Compound; Case; Functional; Remark; ¹⁷⁷Hf Fermi contact hyperfine interaction [MHz]; ¹⁷⁷Hf dipolar HFC A_dip (A∥ = A_iso + 2A_dip) [MHz]
m-HfO2; F–Y complex (F(O)–Y(Hf)), charge -1, spin 1/2, on the O site with 3 Hf at a mean 2.08 Å, about C1 symmetry, nucleus: Hf with 7 O at 2.07 to 2.25 Å, 3.19 Å from the atom with the most spin; PBEsol on HSE06 geometries; "hardly checked against measurements for such a metal; the orbital term is left out, and may be large; the isotropic part lacks core polarization"; -10.5; 5.60